DFT results

At the PBEsol on HSE06 geometries level, interstitial H (charge -1; 1.5 Å into the amorphous SiO2 from the interface at the Si face (0001) of 4H-SiC; nearest its centre are H at 0.0 Å, C at 1.1 Å and H at 1.7 Å) in a stack of nitrided SiO₂/4H-SiC (polar faces) (remark: atoms' shifts narrowly missed their lab check; one small model of the interface; includes a wider rearrangement of the stack; atoms move off their sites) shows a defect-induced initial-state C 1s CLS of a single atom at 1.1 Å from the centre of the defect of -1.42 eV, a defect-induced Si 2p XPS binding energy shift in the initial-state approximation, averaged over 2 atoms located 2.5 Å from the center of the defect of -0.46 eV, a defect-induced initial-state O 1s CLS of a single atom at 2.5 Å from the centre of the defect of -0.50 eV, a defect-induced initial-state Si 2p CLS of a single atom at 2.7 Å from the centre of the defect of -1.81 eV, a defect-induced initial-state C 1s CLS of a single atom at 2.8 Å from the centre of the defect of 0.69 eV and a defect-induced initial-state Si 2p CLS of a single atom at 3.0 Å from the centre of the defect of -0.27 eV.